DFT results

formula; space group; system; functional; remark; result
ruthenium bismuth arsenide (RuBiAs); P2_1/c; -; SevenNet-0 (machine-learned potential); -; formation energy -0.2 eV/atom
silver copper indium selenide (AgCuIn2Se4); I-42m; S-on-Se substitution, substituted fraction x = 1/16; PBEsol+D3(BJ); doubtful: it includes the strain energy of another functional's geometry; energy of substitution -0.4 eV
Ti2Ni2Zn3; R-3m; (10-11) surface, 10.7 Å film; HSE06 hybrid DFT; -; computed band gap 0.0 eV
Na2AgAuTe2; P-6m2; -; GGA-PBEsol; -; bulk modulus B_0 34 GPa
platinum telluride (Pt2Te3); C2/m; Ge-on-Pt substitution (next to 3 Pt and 3 Te), substituted fraction x = 1/12; r2SCAN meta-GGA; -; energy of substitution 1.4 eV
PtPd4Au4; I4/mmm; -; r2SCAN meta-GGA; -; average DOS within approximately ±0.4 eV of the Fermi level 0.838 states/eV per atom
intermetallic V11Cr; Cmmm; -; SevenNet-l3i5 (machine-learned potential); -; "modulus of rigidity (Hill average) 49.70 GPa; VRH Young's modulus 136.8 GPa; polycrystalline Poisson's ratio ν (Hill average) 0.376; polycrystalline longitudinal sound velocity 6.258 km s⁻¹; v_t (polycrystal) 2.786 km s⁻¹; Debye temperature from elastic constants 395.7 K"
CaZnAsH; R-3m; -; DFT-LDA; doubtful: it includes the strain energy of another functional's geometry; formation energy -0.7 eV/atom